First-principles data

Q: What does r2SCAN molecular dynamics give for one impact of a neutral 15 eV Ar atom on (100) face of MgO with no adsorbed species (incident along the normal, aimed at a point 0.1 Å from the highest atom, which is O, on a line that passes 0.09 Å from O at the top and 0.10 Å from Mg 2.1 Å below the top, slab at 0 K) (remark: the total energy wasn't well conserved; one trajectory, not a mean)?
A: The E_kin of the remaining atoms at the final time step (205 fs) is 5.63 eV, the final potential energy gain after 205 fs is 3.72 eV and the energy extracted by the damping forces emulating the rest of the solid over the whole 205 fs run is 2.57 eV.

Q: What does CCSD(T)//ωB97X-D3(BJ) give for the gas-phase dissociative electron attachment e⁻ + HfCl2(NEtMe) → HfCl(NEtMe) + Cl⁻ (remark: not checked against measurements; the spin-orbit correction may lower a closed shell slightly too much)?
A: The thermochemical onset at 0 K is 1.52 eV.

Task: estimate the HSE06 ΔSCF on r2SCAN+rVV10 geometries result for an S atom (bonded to H and C, and to Hf of the surface; donating an H bond to O) of intact adsorbed BuSH on pristine monoclinic HfO2(-111) (coverage 0.76 per nm²) (remark: its lab check passed, but had no case like this).
Answer: binding energy E_b of the sulfur 2p3/2 level with respect to the vacuum level of the surface without adsorbates (calibrated to one measured line) 168.47 eV

Q: What does ωB97M-V/C-PCM//B3LYP-D4 with no outer waters give for the displacement of 4 H2O from [Bi(H3SiO4)(H2O)7]²⁺(aq) by H3SiO4⁻(aq) to form [Bi(H3SiO4)2(H2O)3]⁺(aq) (ligand, in any protonation state: silicate) (remark: the same calculation in ωB97M-V/SMD missed its lab check)?
A: The log10 of the complex formation constant at 25 °C is 20.8.

Q: What does r2SCAN give for an O atom (bonded to 3 In and 1 Ga; 2.91 Å from the defect) at interstitial H (charge -1; as a hydroxyl; nearest metals Ga at 2.4 Å, In at 2.6 Å, Ga at 2.8 Å, In at 3.0 Å and In at 3.1 Å) in amorphous indium gallium oxide with an atomic In:Ga ratio of 2:1 (remark: not checked against measurements; a learned potential made the glass; metals trap two of the electrons, and in HSE06 such forms are almost never as stable as charge +1; without the cell's charged background, about 0.2 eV higher per unit of positive charge; with the core hole its sign may differ)?
A: The O 1s binding energy shift in the initial-state approximation, relative to the O mean in the pristine film is -0.10 eV and the initial-state chemical shift of the O 1s XPS binding energy from the same atom's defect-free value is -0.42 eV.

Q: What does PBEsol give for the band of the Mo-O stretch of O bonded to Al and Mo (one mode per cell) at the reacting site after the step O-MoF5* + H2O → O-MoF4(OH)* + HF (earlier: MoF6 binds at O-H and loses F as HF) on hydroxylated α-Al2O3(0001), with 15.3 bridging OH per nm² (1.4 nm² cell) (remark: not checked against measurements; the product may have lower forms)?
A: The out-of-plane IR intensity per cell is 130 km/mol.

Q: What does r2SCAN give for interstitial O near the interfaces of the Si(001)/SiO2/Hf0.5Zr0.5O2 stack (1.5 Å into the amorphous SiO2 from interface 2, the first interface of SiO2 with Hf0.5Zr0.5O2, bonded to 1 O + 1 Si at charge 0, bonded to 2 Si at charge -2, Fermi level at the VBM of Si, against O2 molecules) (remark: one site in one model; not converged with the cell's size; not checked against measurements)?
A: The formation energy (q = -2) is -0.87 eV.

Task: estimate the harmonic transition-state theory on rev-vdW-DF2 result for the reaction RuH(PF3)2* → Ru(PF3)2* + H* on Al/Ru-terminated RuAl(110) (remark: this method missed its lab check on barriers; the saddle has no imaginary mode on a rigid slab).
Answer: lg(k_fwd/s⁻¹) at 200 °C 12.6, lg(k_fwd/s⁻¹) at 300 °C 12.6 and lg(k_fwd/s⁻¹) at 400 °C 12.6

Q: What does LAK on r2SCAN geometries give for an O atom (bonded to 4 In; to 3 In without the defect; 2.53 Å from the defect) at an O vacancy with one H 4.1 Å away (charge +1; as H on metal; the missing O was bonded to 4 In; the metals nearest to the vacant site are In at 2.2 Å, In at 2.3 Å, In at 2.5 Å, In at 2.7 Å and Zn at 2.9 Å) in amorphous In-Zn oxide (In:Zn = 5:1) (remark: such values missed their lab check; a learned potential made the glass)?
A: The ¹⁷O C_Q is 2.80 MHz.

Task: estimate the rev-vdW-DF2 result for a single Zn adatom on bare β-Mo2N(001).
Answer: shortest interatomic distance to Mo at the equilibrium adsorption site (lowest in energy) 2.70 Å, vertical distance above the outermost atom of the clean surface, at the minimum-energy site 1.39 Å, Bader charge at the most stable site -0.12 e and abs(μ_spin) on the adatom (Hirshfeld, lowest site) 0.00 μ_B

Q: What does optB88-vdW//rev-vdW-DF2 give for the reaction cyclo[CH(SiH2)CHCHCHCH]* → cyclo[CH(SiH)CHCHCHCH]* + H* on Si-terminated HfSi(210) (axes b < c < a) (remark: not checked against measurements)?
A: The surface reaction energy ΔE, each adsorbate in its own cell is -0.04 eV.

Task: estimate the DD-PBE0 on r2SCAN geometries result for an Ga atom inserted into amorphous La2O3 (mean over cells' lowest sites) (remark: not checked against measurements; a learned potential made the glass; charge or spin leaves the guest in some cells; this method may prefer other sites; a charge between them is left out, as it didn't stay on the guest).
Answer: trap level E_t − E_v (1+/3+) 3.72 eV

Q: What does r2SCAN+rVV10 on r2SCAN geometries give for one impact of a neutral 50 eV Ar atom on α-quartz SiO2(0001) with 9.7 geminal silanols per nm², after adding 5.6 HF per nm² (incident along the normal, aimed at a point 0.1 Å from the highest Si atom, on a line that passes 0.63 Å from O 3.1 Å above the top and 0.63 Å from H 2.6 Å above the top, slab at 0 K, at the moment of the greatest force on the projectile) (remark: not checked against measurements; one trajectory, not a mean)?
A: The relative potential energy (reference: substrate at rest, projectile far from the surface) is 13.10 eV.

Q: What does r2SCAN give for Ru substituting for Sc at the coincidence interface of Al3Sc(111) with Ru(0001) (one solute atom per 0.87 nm², matched at 3:13 surface cells, rotated by 16.1°, Ru strained by 2.7% and 2.7%) (remark: this method missed its lab check; an idealized interface, with no sites tried inside the Ru; the conductor would break within itself first)?
A: The Rice-Wang strengthening energy per solute atom (positive = strengthening, negative = embrittling), solute remaining on the Al3Sc surface is 0.11 eV and the change in interfacial work of separation ΔW_sep per area, solute on the Al3Sc side after fracture is 0.02 J/m².

Task: estimate the r2SCAN+rVV10 result for a free-standing (100) film of 8 cation layers cut from rock salt (Fm-3m) GaN (2×2 cell, with 2 H2O taken up on each face per 36 Å² cell) (remark: not checked against measurements; only metastable; rough).
Answer: triplet–singlet energy difference (positive when the singlet is lower) 1.8 eV

Task: estimate the TASK result for near-interface C_O in an a-Al2O3/a-InGaZn4O7 stack (1.9 Å into the amorphous InGaZn4O7 from interface 1) (remark: one site in one model; a metastable level in HSE06; the glass itself may hold the carrier; includes a wider rearrangement of the stack; the same calculation in HSE06 missed its lab check).
Answer: trap energy E_T − E_V for the +2/+1 transition, with respect to the a-InGaZn4O7 valence band 1.94 eV, trap energy E_T − E_V for the +1/0 transition, with respect to the a-InGaZn4O7 valence band 1.26 eV, trap energy E_T − E_V for the 0/-1 transition, with respect to the a-InGaZn4O7 valence band 0.84 eV and trap energy E_T − E_V for the -1/-2 transition, with respect to the a-InGaZn4O7 valence band 1.64 eV

Task: estimate the r2SCAN-D4/SMD//B3LYP-D4 result for the aqueous oxidation of the Si-Ge bond of Si(OH)F2-GeH3 (a cluster model of SiGe) by HO2⁻ (3 further explicit waters, etchant at 1 mol/L, multistep oxidation) (remark: this method missed its lab check).
Answer: free energy of the pre-reaction complex with respect to the isolated reactants at 25 °C -36.0 kJ/mol, G(adduct intermediate) − G(separated reactants) at 25 °C -45.7 kJ/mol, relative free energy ΔG of transition state 2 (H transfer accompanying Ge–O formation and rupture of Si–Ge and O–O) at 25 °C with the separated reactants taken as zero -52.8 kJ/mol and ΔG of the product complex vs. separated reactants (25 °C) -500.9 kJ/mol

Q: What does TASK on r2SCAN geometries give for Zn2SnO4 (P4122) with Mo replacing 12.5% of the Sn atoms, i.e. 1.5×10²¹ Mo atoms per cm³ (periodic array of neutral dopants, at the undoped r2SCAN lattice, no spin-orbit coupling) (remark: not checked against measurements)?
A: The calculated band gap E_g of the undoped host is 2.892 eV.

Q: What does LC-ωPBE-D3(BJ)/SMD//B3LYP-D4 give for the acetic acid-assisted hydrolysis of the Si-N bond of Si(NH2)3-N(SiH3)2 (a cluster model of silicon nitride) in aqueous solution (3 further explicit waters, etchant at 1 mol/L, associative path) (remark: this method missed its lab check; no saddle was found, so a constrained structure stands in for it)?
A: The ΔG‡(TS1) vs. separated reactants (Si–O formation, 25 °C) is 20.0 kJ/mol.

Task: estimate the r2SCAN+rVV10 result for initially bare tetragonal SrTiO3(001), TiO2-ended, after replacing 0.8 O per nm² by S (1.21 nm² cell) (remark: a rebuilt layer, which a real surface needn't reach).
Answer: number of severed backbonds in the slab cell 1

Q: What does r2SCAN on r2SCAN+rVV10 geometries give for a surface In atom (bonded to 4 O, and to 2 F of the adsorbate; 1.1 Å below the adsorbate-free surface's top heavy atom; one of 2 alike) beside reacted MoF6 (split into F5MoO (with O from the slab, on In) and F (on In)) on fluorinated bixbyite In2O3(111), with 3.4 bridging F per nm² (coverage 0.56 per nm²) (remark: other products may be lower)?
A: The ground-state q_Bader(In) is 1.99 e, the Bader charge of In with the core hole (hole charge included) is 2.44 e and the initial-state In 3d5/2 CLS range over like atoms (max − min) is 0.27 eV.

Task: estimate the ωB97M-V/SMD//B3LYP-D4 result for the aqueous cleavage of the Ge-Si bond of GeH2-Si on an edge of a ten-atom cage cut from silicon and capped with H, as on a (100) face, with Si elsewhere (a cluster model of SiGe) by OH⁻ (3 further explicit waters, etchant at 1 mol/L, direct path with no adduct) (remark: this method missed its lab check; no saddle was found, so a constrained structure stands in for it).
Answer: Gibbs free energy of the first transition state (Ge–O formation, Ge–Si cleavage and H transfer) relative to the separated reactants at 25 °C 93.9 kJ/mol

Task: estimate the optB86b-vdW on r2SCAN geometries result for a cadmium-for-carbon substitution in ZrC [Fm-3m] (rich limits set by the pure elements or spontaneous vacancies, ignoring other compounds) (remark: not checked against measurements).
Answer: dissolution energy of Cd from bulk Cd (Zr-rich) 3.82 eV and dissolution energy of Cd from bulk Cd (C-rich) 5.01 eV

Q: What does HSE06 on r2SCAN geometries give for a Ga atom (with a share of the trapped electrons; neighbours O at 1.85, 1.92 and 2.05 Å; nearest metal Zn at 2.43 Å; 1.71 Å from the defect) at an O vacancy (charge 0; the missing O was bonded to 2 Ga and 1 Zn; nearest metals Ga at 1.7 Å, Zn at 1.7 Å, Ga at 2.4 Å, Ga at 3.2 Å and Ga at 3.5 Å) in amorphous gallium zinc oxide with an atomic Ga:Zn ratio of 2:1 (remark: such values missed their lab check; a learned potential made the glass)?
A: The ⁷¹Ga quadrupole coupling constant (C_Q) is 31.0 MHz and the asymmetry η_Q of the quadrupole coupling tensor is 0.74.